Computed values

- CuSiTe3 (R-3): r2SCAN+D3(BJ) DOS within ~0.4 eV of E_F 0.640 states/eV per atom, maximum phonon frequency at Γ (simulation cell) 465.6 cm-1
- Ga5N2P2As (R3m): LDA average volume per atom 16.6 Å³ per atom
- PdIn (R-3m): HSE06 DOS within ~0.4 eV of E_F 0.272 states/eV per atom
- ordered Sn0.25Si0.75 (Cm), biaxial ε_∥ = -1.5%, (001) plane: PBEsol strain energy per atom 4.949 meV per atom, ⟨σ_∥⟩ (tension positive) -2.317 GPa
- Mg2AuCu3 (R-3m): HSE06 (remark: without LO-TO splitting) highest phonon wavenumber at q = 0 (without LO–TO splitting) 282 cm-1
- HgP2 (Pna21), +1.5% axial strain in the [001] direction: r2SCAN d_max from P to its first coordination shell 2.570 Å, mean transverse normal strain -0.452 %
- ordered Cs0.4Rb0.6H (C2/m): PBEsol Voigt–Reuss–Hill shear modulus 6.85 GPa, isotropic Young's modulus in the Voigt–Reuss–Hill (VRH) scheme 16.88 GPa, Hill-averaged Poisson ratio 0.233, polycrystalline longitudinal sound velocity 2.517 km s⁻¹, transverse sound velocity v_t of the polycrystalline aggregate 1.485 km s⁻¹
- Ir2Cu3 (C2/m): LAK DOS within ~0.4 eV of E_F 0.612 states/eV per atom
- Zr3AlCN (P-3m1): PET-OMAD-S (machine-learned potential) lowest zone-centre optic mode frequency (negative when imaginary) 54.07 cm-1
- Mo3TeS2Se3 (Cm): rVV10 (remark: doubtful) electron effective mass m* 0.64 m0
- Y3PdAg2 (P4/mmm), fixed Sc3PdAg2 cell: TM DOS within ~0.2 eV of E_F 0.759 states/eV per atom
- RhNi2Ag3 (P4/mmm): PBEsol compression modulus 169 GPa
- Cu2Si2S3O3 (Pmm2): HSE06+D3(BJ) maximum site-projected spin moment 0.611 Bohr magnetons
- CaLaPtCu (Amm2): HSE12s computed E_g 0.00 eV
- Sn5MgS4Te2 (P3m1), fixed Cd5MgS4Te2 cell: LDA DOS within ~0.4 eV of E_F 0.352 states/eV per atom
- BaAu2Sn2 (I4/mmm), under +1.5% shear between [110] and [001]: PBEsol computed E_g 0.00 eV
- AlBP2 (Pmn21), +0.8% axial strain in the [001] direction: LDA average volume per atom 15.4 Å³ per atom
- Sc3Pd2Ni (P4/mmm): r2SCAN+rVV10 formation energy -0.77 eV/atom
- ScZn3GaO6 (R3m): LDA formation energy -2.35 eV/atom
- Al2TaC3 (P-3m1), +1% biaxial strain in the (10-10) plane: MACE-MPA-0 (machine-learned potential) lowest zone-centre optic mode frequency (negative when imaginary) 69.11 cm-1
- Cs3RbTe4 (Pm): WC (remark: doubtful: it includes the strain energy of another functional's geometry) formation energy -0.84 eV/atom
- BaSrZnB2O6 (Cm): vdW-DF-C09 (remark: doubtful) directionally averaged hole effective mass (harmonic mean) 1.234 m0
- InGaNAs (Pmc21): HSE12s computed direct band gap 0.433 eV
- MgTiF6 (Fm-3m): SOGGA computed direct band gap 4.660 eV